1. InGaZnO$_{4}$ in a low-density amorphous state at 4.75 g/cm³, O atom (bonded to 1 In and 2 Ga; 3.64 Å from the defect) at interstitial H (charge -1; as H on metal; nearest metals In at 1.9 Å, Zn at 1.9 Å, In at 2.3 Å, Ga at 3.1 Å and In at 3.3 Å): r²SCAN (remark: such values missed their lab check; a learned potential made the glass; usually not the lowest form at this charge; includes a lasting rearrangement of the glass) NQCC C_Q for ¹⁷O 4.26 MHz, η (EFG) 0.22